Calculated properties

At the HISS level, Ga at the Zr position (Ga_Zr) in monoclinic zirconium dioxide (net spin 3 μB at charge +2 and 2 μB at charge +1) (remark: the same atoms are lower as another defect; such values missed their lab check) shows an emission bandwidth at 0 K for electron capture by a center of charge +2 of 0.59 eV.
At the optB88-vdW on rev-vdW-DF2 geometries level, an ordered monolayer of the carboxylic acid C13H23F3O2 (R-COOH → RCOO* + H*, R = 12,12,12-trifluorododecyl, H* on a surface anion) on TiO2 (anatase, (101) surface, no adsorbates) (3.88 molecules per nm², 3 per cell) (remark: this kind of calculation missed its lab check; such changes were mostly too negative; protons moved, so the layer isn't quite the equation's product) shows a work function shift relative to the uncoated surface, from the vacuum potential step in the absence of band bending of -0.28 eV.
At the hybrid DFT (HSE06) level, interstitial H next to interstitial O in beta-Ga2O3 (C2/m) (net spin 1 μB at charge +2 and 0 μB at charge +1) (remark: the pair isn't bound at some charges; the host also self-traps holes; such energies were too low in their lab check) shows an E_opt (vertical), hole photoionization to the valence band from charge +2 of 2.66 eV.
According to r2SCAN+rVV10, non-polar orthorhombic HfO2 (space group Pbcn) doped with 6.25 cat.% Ba and charge-balanced by oxygen vacancies on 3.12% of oxygen sites (clamped to the polar phase's (111) plane at +2% biaxial strain, in its own lowest orientation, one quasi-random Hf30Ba2O62 cell) has an effective coordination number (ECN) of Ba of 7.2, an average length of bonds to Ba of 2.674 Å, an effective coordination number (ECN) of Hf of 5.9, an average length of bonds to Hf of 2.099 Å, an effective coordination number (ECN) of O of 2.9 and an average length of bonds to O of 2.101 Å.
At the r2SCAN+rVV10 level, one He atom in vitreous SnO2 (at one cell's lowest site, centred 2.34 Å from the nearest atom of the undisturbed glass, closest contact He to O 2.39 Å, at rest) (remark: a learned potential made the glass) shows a net Bader charge of the helium atom of -0.03 e, a maximum displacement d_max of any glass atom of 0.05 Å and a strain energy E_strain of the host glass of 0.02 eV.
According to RPBE ΔSCF on r2SCAN+rVV10 geometries, an N atom (in C3CoNO4; bonded to O and Co, and to Ir of the surface) of reacted Co(CO)3(NO) (split into C2CoNO3 (on Ir) and CO (on Ir and O)) on 0.25 ML O(fcc)/Ir(111)-(2×2) (coverage 0.98 per nm²) (remark: not checked against measurements; other products may be lower) has a N 1s BE shift (adsorbate-free surface WF added, ref. N bound to O and Co in Co(CO)3(NO) gas) of -2.76 eV.
According to DFT (r2SCAN), an O atom (bonded to 1 In, 1 Ga and 3 Zn; 3.12 Å from the defect) at interstitial H (charge +1; as a hydroxyl; nearest metals Zn at 2.5 Å, Zn at 2.5 Å, Zn at 2.6 Å, In at 2.7 Å and In at 3.2 Å) in In-Ga-Zn oxide (amorphous, 2:1:3 metal atomic ratio) (remark: not checked against measurements; a learned potential made the glass; includes a lasting rearrangement of the glass; without the cell's charged background, about 0.2 eV higher per unit of positive charge; with the core hole its sign may differ) has an O 1s binding energy shift in the initial-state approximation, relative to the O mean in the pristine film of 0.63 eV and an initial-state chemical shift of the O 1s XPS binding energy from the same atom's defect-free value of 0.14 eV.
At the rev-vdW-DF2 with HSE06 band edges level, P at the Zn position (P_Zn) in ordered Mg0.5Zn0.5O (Pmc21, #26) (an ordered alloy, with the pure elements as reservoirs) (remark: an unsure finite-size correction; not checked against measurements) shows a formation energy for EF in the middle of the band gap of -1.04 eV and a most stable charge state with the Fermi level at midgap of 3 e.
At the HISS level, an O interstitial defect near the Al2SiO5–GaN(0001) interface (1.3 Å into the GaN from interface 2, the N face, (000-1), of GaN against Al2SiO5, bonded to 4 Ga at charge +2, bonded to 3 Ga at charge -2) (remark: one site in one model; a metastable level in HSE06; the same calculation in HSE06 missed its lab check) shows a Fermi level position above the GaN VBM where the stable charge state changes between +1 and 0 of 1.50 eV.
According to PBEsol on HSE06 geometries, W on In's site next to a vacancy of Ga in InGaZnO4 (P2/m) (Ga and Zn ordered in rows, charge -1, spin 1/2, on the In site with 6 O at a mean 2.19 Å, about C1 symmetry) (remark: sensitive to the k-mesh) has a sum of Ga atomic spin populations of 0.01 electrons, a sum of In atomic spin populations of 0.06 electrons, a sum of O atomic spin populations of 0.26 electrons, a sum of W atomic spin populations of 0.66 electrons and a sum of Zn atomic spin populations of 0.01 electrons.
According to r2SCAN+rVV10, HfO2:La (Pca2₁, 12.5% cation-site substitution, 3.12% of O sites vacant for charge balance) (clamped to the polar phase's (111) plane at 0% biaxial strain, in its own lowest orientation, one quasi-random Hf28La4O62 cell) has an effective coordination number (ECN) of La of 7.4, an average length of bonds to La of 2.441 Å, an effective coordination number (ECN) of Hf of 6.4, an average length of bonds to Hf of 2.125 Å, an effective coordination number (ECN) of O of 3.2 and an average length of bonds to O of 2.138 Å.
At the DFT (r2SCAN) level, substitutional Sb on Si sites at the WSi2(110)/TaN(0001) interface (tetragonal WSi2, Ta-terminated WC-type TaN) (substituting on the most open Si site, one solute atom per 0.71 nm², matched at 4:9 surface cells, rotated by 0.2°, TaN strained by 3.1% and 2.3%) (remark: not checked against measurements; an idealized interface, with no sites tried inside the TaN) shows an E_seg vs. substitutional solute in bulk WSi2 (E_seg < 0: segregation favored) of -0.54 eV.
According to r2SCAN+rVV10, a bilayer of MoSiGeN4 (N-Ge-N-Mo-N-Si-N from the bottom) on WSi2N4 sliding from AbBcBbA BcCaCcB to AbBcBbA CaAbAaC stacking (sites lettered from the bottom, anions in capitals, strained to a common lattice) (remark: not checked against measurements) has an interlayer binding energy (in AbBcBbA BcCaCcB stacking) of 27.40 meV/Å², a sliding barrier (out of AbBcBbA BcCaCcB stacking) of 15.95 meV per unit cell, a sliding barrier per area (out of AbBcBbA BcCaCcB stacking) of 2.165 meV/Å², a sliding barrier (out of AbBcBbA CaAbAaC stacking) of 11.76 meV per unit cell and a peak interlayer shear stress (out of AbBcBbA BcCaCcB stacking) of 617 MPa.
According to r2SCAN + harmonic transition-state theory, S migration by the interstitial mechanism in Pt (Fm-3m) (remark: not checked against measurements; run without spin, though r2SCAN would give the crystal moments; the small cell strains the interstitial, raising its energy; the small cell strains the saddle, raising its energy; most of the impurity would be trapped at vacancies, so a measured diffusivity would be lower) has a log10 diffusivity (m²/s, T = 100 °C) of -19.2, a log10 diffusivity (m²/s, T = 400 °C) of -13.5, a log10 diffusivity (m²/s, T = 800 °C) of -10.9, an Arrhenius activation energy Ea of diffusion at 400 °C of 0.95 eV and a base-10 logarithm of the Arrhenius prefactor for diffusion in m²/s at 400 °C of -6.4.
At the DFT-PBEsol level, Y-doped monoclinic Hf0.5Zr0.5O2 (P21/c) with Y on 12.5% of cation sites and charge-compensating vacancies on 3.12% of O sites (clamped to the polar phase's (001) plane at +2% biaxial strain, in its own lowest orientation, one quasi-random Hf14Zr14Y4O62 cell) (remark: not checked against measurements) shows an energy referenced to the polar Pca21 film of -58.8 meV per formula unit.
According to r2SCAN ΔSCF on HSE06 geometries, an Al atom (bonded to 5 O at 1.74 to 1.90 Å; 2.5 Å from the defect's centre; 4.8 Å into the amorphous Al2O3 from the interface) at an O vacancy (charge +2; 3.7 Å into the amorphous Al2O3 from the interface) in a stack of amorphous SiO2 capped with amorphous Al2O3 (remark: atoms' shifts narrowly missed their lab check; one small model of the interface; includes a wider rearrangement of the stack; the frozen core made Al's shifts 12% off in test molecules) has a XPS binding-energy shift of Al 2p from the same atom's defect-free value of 1.78 eV.
At the optB86b-vdW on r2SCAN geometries level, vacancy-assisted Ta migration in MoN (molybdenum mononitride) (Pnma, #62) (on Mo's site, paired with a vacancy of Mo, axes b < c < a) (remark: the same calculation in r2SCAN missed its lab check; the perfect host can distort, which makes this less sure; a lower path may be missing) shows a diffusion activation energy at constant vacancy concentration of 2.88 eV.
At the r2SCAN with semicore states level, a Ga atom (bonded to 4 O at 1.81 to 1.86 Å) in In-Ga-Zn oxide (amorphous, 3:1:1 metal atomic ratio) (defect-free, quenched sample 8) (remark: such values missed their lab check; a learned potential made the glass; the sign means little, as η is near 1) shows a ⁷¹Ga QCC (C_Q) of 12.4 MHz.
According to PBEsol on HSE06 geometries, Re at the Si position (Re_Si) in 4H-silicon carbide (4H polytype, charge 0, spin 1/2, on the hexagonal site of Si, about Cs symmetry, nucleus: C with 3 Si at 1.86 to 1.87 Å and 1 Re at 2.01 Å, 2.01 Å from the atom with the most spin) (remark: a mean over unlike nuclei or directions) has a ¹³C Fermi contact term a of -8.49 MHz, an axial component b of the carbon-13 hyperfine tensor (A∥ = a + 2b) of 3.00 MHz and a Voronoi spin population of the atom of 0.043 electrons.
At the PBEsol on rescaled r2SCAN geometries level, an isolated [001] nanowire with a diameter of 0.64 nm, made of Cu3Al (Pmmn, #59) (with the a axis shorter than b, 12 atoms per repeat, as Al3Cu9) (remark: this method missed its lab check on elements' work functions; partly reconstructed from the ideal cut) shows a Φ of 4.13 eV.
At the RPBE on r2SCAN+rVV10 geometries level, a shorted capacitor of wurtzite Al0.67Sc0.33N (0001) on Al(111) and under Ru(0001) (8 cation planes thick, ordered alloy with zigzag chains of the rarer cation, fcc Al and hcp Ru strained to fit the film, abrupt single-domain model, polarized away from the top interface) (remark: the same calculation in HSE06 missed its lab check) shows an electron injection barrier at the electrode from which the polarization points away of 1.15 eV, an n-type Schottky barrier with polarisation pointing towards the interface of 0.88 eV, an EF − EV at the interface that the polarisation points away from of 1.71 eV and a hole barrier Φh at the interface with positive bound polarization charge of 1.98 eV.
At the DFT (r2SCAN) level, an ordered alloy with Be substituting for 1 of 16 W atoms in W (tungsten) (Im-3m, #229) (neutral W15Be cell of symmetry Pm-3m) (remark: good to about 1 Å³) shows a volume difference from the pure host crystal per beryllium atom of -4.9 Å3.
At the LAK on r2SCAN geometries level, an In atom (bonded to 5 O; to 6 O without the defect; 2.50 Å from the defect) at an O vacancy with two H 2.2 and 4.7 Å away (charge +2; as one H on metal and a hydroxyl; the missing O was bonded to 2 In, 1 Ga and 1 Zn; the metals nearest to the vacant site are Zn at 2.0 Å, Ga at 2.1 Å, In at 2.5 Å, In at 2.9 Å and Ga at 3.2 Å) in In-Ga-Zn oxide (amorphous, 1:2:1 metal atomic ratio) (remark: such values missed their lab check, which had only other elements; a learned potential made the glass) shows a ¹¹⁵In quadrupolar coupling constant C_Q of -420 MHz.
At the HSE06 + one-dimensional multiphonon theory level, Mn at the Al position (Mn_Al) in α-aluminum oxide (R-3c, #167) (net spin 4 μB at charge 0 and 5 μB at charge -1) (remark: the carrier changes its orbital on the way; from an extrapolated curve; other routes probably dominate; such values missed their lab check badly, and real capture can be far faster) shows a σp(T = 300 K) for direct multiphonon capture of a hole at a defect of charge -1 of 5.9e-22 cm², a σp(T = 150 K) for direct multiphonon capture of a hole at a defect of charge -1 of 2.5e-22 cm², a σp(T = 450 K) for direct multiphonon capture of a hole at a defect of charge -1 of 2.9e-21 cm², a hole capture coefficient Cp at 300 K by direct multiphonon capture, initial charge state -1 of 4.7e-15 cm³/s and a local Arrhenius activation energy of the cross-section for capturing a hole at charge -1, near 300 K of 0.08 eV.